Calculated properties

With DFT (LDA), we obtain for Rh3Ni3Ru2Al8 (P4/mmm) an average DOS within approximately ±0.4 eV of the Fermi level of 0.349 states/eV per atom.